DFT results

compound; symmetry; case; functional; remark; result
SrNi2Sb2; I4/mmm; -; LDA; -; DOS within ~0.2 eV of E_F 0.466 states/eV per atom
WNb4; C2/m; -; GGA-PBEsol; -; DOS within ~0.2 eV of E_F 1.141 states/eV per atom
YAgPb; P63/mmc; -; HSE12s+SOC; -; DOS within ~0.2 eV of E_F 0.294 states/eV per atom
1T-VS2; P-3m1, no. 164; at 1.5 GPa; LDA; -; "DOS within ~0.2 eV of E_F 0.666 states/eV per atom; mean Fermi velocity ⟨v_F⟩ 3.539 10⁵ m/s"
tetragonal MoCuAl2 intermetallic; P4/mmm, no. 123; biaxial ε_∥ = -2.4%, (100) plane; rSCAN; -; "DOS within ~0.2 eV of E_F 0.572 states/eV per atom; mean Fermi velocity ⟨v_F⟩ 3.768 10⁵ m/s; elastic strain energy 11.20 meV/atom; ⟨σ_∥⟩ (tension positive) -5.905 GPa"
monoclinic WHfSeTe3; Pm, no. 6; -; EV93; -; DOS within ~0.2 eV of E_F 0.555 states/eV per atom
A15 SnNb3; Pm-3n, no. 223; -; LDA; -; DOS within ~0.2 eV of E_F 1.496 states/eV per atom
orthorhombic Nb6Cr2Sn intermetallic; Imm2, no. 44; biaxial ε_∥ = -3%, (001) plane; MS2; -; DOS within ~0.2 eV of E_F 0.998 states/eV per atom
orthorhombic Rb2PdPtO4 (rubidium palladium platinum oxide); Amm2, no. 38; -; GGA-PBEsol; -; DOS within ~0.2 eV of E_F 0.774 states/eV per atom
Co2Pt2Ni3; R-3m; -; GGA-PBEsol; -; "DOS within ~0.2 eV of E_F 1.280 states/eV per atom; DOS spin polarization near E_F -72.64 %; Hill-averaged shear modulus G_H 115.4 GPa; E_VRH 299.1 GPa; second-order elastic constant C11 444.2 GPa; second-order elastic constant C12 172.3 GPa"
monoclinic Co2NiCu5 intermetallic; C2/m, no. 12; -; r²SCAN; -; "DOS within ~0.2 eV of E_F 0.570 states/eV per atom; DOS spin polarization near E_F -48.50 %; highest spin magnetic moment among all atomic sites 1.914 Bohr magnetons"
Ni5GaP; P4/mmm; -; LDA; -; DOS within ~0.2 eV of E_F 0.170 states/eV per atom
tetragonal MnGe2 (manganese germanide); I4/mmm, no. 139; -; GGA-PBEsol; -; "DOS within ~0.2 eV of E_F 0.411 states/eV per atom; mean Fermi velocity ⟨v_F⟩ 3.636 10⁵ m/s; DOS spin polarization near E_F 66.60 %; Hill-averaged shear modulus G_H 91.31 GPa; E_VRH 227.8 GPa; second-order elastic constant C11 238.6 GPa"
tetragonal TaMoCo5Ru intermetallic; P4/mmm, no. 123; -; r²SCAN+rVV10; doubtful: a missing or small moment may come from starting with too little spin, or none; DOS within ~0.2 eV of E_F 0.700 states/eV per atom
1T-TaS2; P-3m1, no. 164; -; LAK; -; "DOS within ~0.2 eV of E_F 0.487 states/eV per atom; mean Fermi velocity ⟨v_F⟩ 5.496 10⁵ m/s"
orthorhombic Ta3Pt intermetallic; Cmmm, no. 65; at 8 GPa; LDA; -; "DOS within ~0.2 eV of E_F 0.934 states/eV per atom; mean Fermi velocity ⟨v_F⟩ 4.085 10⁵ m/s"